First-principles data

Within HSE06, a Si vacancy near the pseudomorphic Si$_{0.75}$Ge$_{0.25}$/Si(001) interface (4.8 Å from interface 1 on the Si$_{0.75}$Ge$_{0.25}$ side, site with 4 Si neighbors) (remark: one site in one model) is found to have a total spin magnetization in charge state -2 of 0.00 Bohr magnetons and a d$_{min}$(Si–Si) across the vacancy, q = -2 of 2.58 Å.
Within r2SCAN+rVV10, Gd-doped m-HfO$_2$ (P21/c), 6.25 cat% Gd, with 1.56% compensating O vacancies (on a (111) polar-phase template at +3% epitaxial strain, in its own energetically favored orientation, one Hf$_{30}$Gd$_2$O$_{63}$ quasirandom configuration) is found to have a mean BEC of Gd of 3.94 e, a mean BEC of Hf of 5.12 e and a mean BEC of O of -2.56 e.
Within HSE06, a-InGaZnO$_4$ (cooled at 3 K/ps) with interstitial Cl (E$_F$ at the CBM, referenced to ½Cl$_2$) (remark: a learned potential made the glass; not checked against measurements) is found to have a site-to-site standard deviation of the formation energy in charge state -1 of 0.34 eV.
Within r2SCAN+rVV10, a C atom (bonded to 2 H and 2 C) of gaseous trimethoxy(propyl)silane (Si(nPr)(OMe)3) (molecule in vacuo) is found to have a d$_{min}$(C–H) of 1.09 Å, a longest C–H bond of 1.10 Å, a C-C bond length (min) of 1.52 Å and a largest bond length d(C–C) of 1.53 Å.
Al on Si's site next to interstitial H in Si2N2O [Cmc21] (charge +1, spin 1/2, about C1 symmetry, nucleus: Si with 1 O at 1.61 Å and 3 N at 1.70 to 1.77 Å, 1.77 Å from the atom with the most spin) was studied in r2SCAN on HSE06 geometries, where its Voronoi atomic spin population ρ equals -0.006 electrons.
Within r2SCAN+rVV10, P42/nmc-phase HfO$_2$ whose cation sites are 12.5% Sc and whose O sites are 3.12% vacant, the vacancies compensating the dopant (on a (111) polar-phase template at +2% epitaxial strain, in its own energetically favored orientation, one Hf$_{28}$Sc$_4$O$_{62}$ quasirandom configuration) (remark: the tetragonal cell is distorted, and is tetragonal only on average) is found to have a cell volume divided by the number of cation sites of 33.29 Å3 and an average biaxial film stress σ$_f$ (compressive negative) of 2.6 GPa.
Within B3LYP-D4/C-PCM, the fourth transition state in the aqueous cleavage of the Si-N bond of Si(NH2)2F-NH2 (a cluster model of silicon nitride) by HF with H3O⁺ (3 further explicit waters, etchant at 1 mol/L, its parts already together, associative path; at this point: Si-N breaks) is found to have a Si–N_LG distance (LG: leaving group) of 2.966 Å and an imag. freq. (abs. value) of 120 1/cm.
Within PBEsol ΔSCF on HSE06 geometries, an O atom (bonded to 2 Si at 1.62 Å with an angle of 148°; 2.4 Å from the defect's centre; 5.5 Å into the amorphous SiO2 from the interface) at an O vacancy (charge 0; 4.5 Å into the amorphous SiO2 from the interface) in a stack of SiO$_2$/Si$_{0.75}$Ge$_{0.25}$(001) strained to Si (remark: atoms' shifts narrowly missed their lab check; one small model of the interface; the alloy is an ordered stand-in) is found to have an O 1s BE shift (reference: mean peak position inside the amorphous SiO$_2$, defect absent) of -0.20 eV, an initial-state O 1s CLS vs. the mean line of the defect-free a-SiO$_2$ interior of -0.01 eV and a final-state shift ΔE$_{FS}$(O 1s) vs. the mean line inside a-SiO$_2$ without the defect of -0.19 eV.
the dissociation of SiFClI into SiFCl and I in the gas phase was studied in PBE0-D3(BJ)//ωB97X-D3(BJ) (remark: not checked against measurements), where its bond dissociation energy at 0 K equals 1.52 eV.
acac adsorbed on Al-terminated θ-CuAl2(001) precovered with 10.9 O per nm² (1.46 nm² cell, acac: acetylacetonate) was studied in rev-vdW-DF2 (remark: the surface itself rearranges; the layer has a lower arrangement that the search missed; may include a further rebuilding of the surface), where its total net Bader charge summed over the adsorbate atoms equals -0.95 e, its change in surface work function after adsorption equals -1.05 eV and its highest harmonic wavenumber of the adsorbate equals 3120 1/cm.
the (11-20) surface of wurtzite (P63mc) AlN (with water at a chemical potential of -1.0 eV from a free molecule's energy at 0 K, lowest termination found) was studied in r2SCAN+rVV10 (remark: this method missed its lab check), where its surface energy equals -0.62 J/m².
The reaction [C4H7O]* + Mo(PhEt)2 → [C4H7O]Mo(PhEt)* + PhEt (Mo(PhEt)2 = bis(ethylbenzene)molybdenum) at a full inhibitor layer of butanal (bound by butanal → C4H7O* + ½ H2; 5.6 per nm²), less one molecule per cell, on bare TiN(100) (1.78 nm² cell, gas at 10 Pa) was studied in transition-state theory on rev-vdW-DF2//r2SCAN+rVV10 (remark: not checked against measurements; from a constrained structure, not a true saddle; the true top may be higher; with estimated vibrations), where its log10 of the net rate per site in s⁻¹ at 150 °C, ignoring competing reactions equals -15.1, its log10 of the net rate per site in s⁻¹ at 250 °C, ignoring competing reactions equals -12.0 and its log10 of the net rate per site in s⁻¹ at 350 °C, ignoring competing reactions equals -9.9.
Within r²SCAN, H interstitial near the amorphous ZrO$_2$/amorphous Al$_2$O$_3$ interface (0.6 Å into a-Al$_2$O$_3$ from interface 1, q = +1: 1 O neighbors, q = -1: 1 Al + 1 Zr neighbors, E$_F$ = E$_{VBM}$(a-ZrO$_2$), H$_2$ molecule reference) (remark: one site in one model; not checked against measurements) is found to have an E$_{form}$(q = +1) of -2.41 eV and an E$_{form}$(q = -1) of 3.64 eV.
Within r²SCAN, regular In-O bond near the a-Al$_2$O$_3$/a-InGaZnO$_4$ interface (2.0 Å into the amorphous InGaZnO4 from interface 1, total charge 0, reaction: In-O + H2 → In-H + H-O) (remark: one path at one site in one model; the bonds that change differ from those named; not checked against measurements) is found to have an IS energy referenced to the separated reactants, neutral site and gas-phase H$_2$ of 0.23 eV, a transition-state energy, E$_{TS}$, with the bare neutral site and H$_2$ in the gas phase as the energy zero of 0.97 eV and an energy of the final state with respect to the neutral site plus free H$_2$ of -0.35 eV.
Within r²SCAN, vacancy-assisted diffusion of substitutional aluminum on ruthenium sites in ruthenium metal (path: the lowest for long-range travel) is found to have a barrier height for migration of 2.11 eV.
Within HSE06, V$_\text{In}$-V$_\text{P}$ in indium(III) phosphide (charge -1, spin 1/2, about C3v symmetry, nucleus: In with 4 P at 2.55 to 2.58 Å, 4.06 Å from the atom with the most spin, mean of 3 alike) (remark: this charge is never the stable one; the isotropic part lacks core polarization) is found to have a ¹¹⁵In isotropic hyperfine constant of 53.1 MHz and an axial hyperfine parameter b for indium-115 (with A∥ = a + 2b) of 3.63 MHz.
Within r2SCAN+rVV10, layered hexagonal (held flat) AlN with Sc on 25% of the cation sites, with the dopants filling adjacent basal planes in turn (stress-free, Al36Sc12N48 cell) (remark: not checked against measurements) is found to have a total energy relative to the wurtzite structure of 130.0 meV per formula unit.
Within LAK on r2SCAN geometries, an O atom (neighbours Zn at 1.91 Å (which has 4 O), Zn at 1.98 Å (4 O), Zn at 1.99 Å (5 O), Zn at 2.05 Å (5 O); 3.42 Å from the defect) at an O vacancy (charge +1; the missing O was bonded to 1 In and 3 Zn; nearest metals Zn at 1.9 Å, Zn at 1.9 Å, Zn at 2.5 Å, In at 2.6 Å and In at 3.3 Å) in In-Zn-O in the amorphous phase (In:Zn at. ratio 1:3) (remark: not checked against measurements; a learned potential made the glass; it may ionize in a larger cell; this form is never the stable one in HSE06) is found to have an oxygen-17 isotropic hyperfine coupling (HFC) of -34.8 MHz, a smallest-magnitude principal value of the ¹⁷O hyperfine tensor of -28.8 MHz, a ¹⁷O hyperfine tensor eigenvalue of second-largest magnitude of -28.9 MHz and a largest-magnitude ¹⁷O A-tensor principal component of -46.8 MHz.
TiCu2P [I41/amd] (r2SCAN structure) was studied in LAK, where its mean Fermi velocity v$_F$ equals 3.53 ×10⁵ m/s.
Within one-shot HSE06 on r2SCAN+rVV10 orbitals and geometries, a free-standing (101) film of 6 cation layers cut from polar orthorhombic (Pmn21) HfO2 (indexed on a 3.4 × 5.1 × 3.8 Å cell, 1×2 cell, with 1 × (O²⁻ added on the positive face and O²⁻ taken off on the negative face) per 52 Å² cell) (remark: this method missed its lab check; it may have no barrier to the lower form; only metastable; the k-mesh can miss a band edge) is found to have a bulk-referenced ionization potential of the positively polarized surface of 9.56 eV and an ionisation potential from the bulk valence band maximum at the negatively polarised face of 9.00 eV.
The etch reaction CoCl2(s) + 2 THF(g) → CoCl2(THF)2(g) of CoCl$_2$ bulk [R-3m] was studied in r2SCAN+rVV10, where its net reaction energy per atom removed equals 0.20 eV.
Within scalar-relativistic PBE0, the isolated neutral F–Al diatomic system (lowest-energy state found, with respect to the isolated atoms) (remark: not checked against measurements) is found to have a pair interaction energy at an interatomic distance of 0.8 Å of 76.17 eV, a pair interaction energy at an interatomic distance of 0.9 Å of 41.39 eV, a pair interaction energy at an interatomic distance of 1 Å of 20.28 eV, a pair interaction energy at an interatomic distance of 1.1 Å of 7.913 eV, a pair interaction energy at an interatomic distance of 1.2 Å of 0.807 eV and a pair interaction energy at an interatomic distance of 1.3 Å of -3.173 eV.
A C atom (in CHO2; bonded to H and 2 O) of reacted HCOOH (split into CHO2 (on Zr) and H (on O)) on clean monoclinic ZrO$_2$(-111) surface (surface coverage 0.75 nm⁻²) was studied in PBEsol ΔSCF on r2SCAN+rVV10 geometries (remark: not checked against measurements; other products may be lower; less sure, as electrons probably drifted into a level that the hole pulls down), where its C 1s core-level binding energy shift ΔE$_B$ referenced to C coordinated by H and 2 O in the free HCOOH molecule equals -1.86 eV.
Within r²SCAN, a Ga atom (neighbours O at 1.79, 1.86, 1.86 and 1.89 Å; nearest metal Ga at 3.10 Å; 3.91 Å from the defect) at an O vacancy (charge +1; the missing O was bonded to 3 Ga; nearest metals Ga at 1.6 Å, Ga at 1.9 Å, Ga at 2.2 Å, In at 3.2 Å and Ga at 3.7 Å) in In-Ga-O in the amorphous phase (In:Ga at. ratio 1:2) (remark: a learned potential made the glass; this form is never the stable one in HSE06) is found to have an integrated s spin density within the atom's PAW sphere of 0.004 electrons, a n$_p$↑ − n$_p$↓ within the atomic PAW sphere of 0.004 electrons and a n$_d$↑ − n$_d$↓ in the atom's PAW sphere of 0.001 electrons.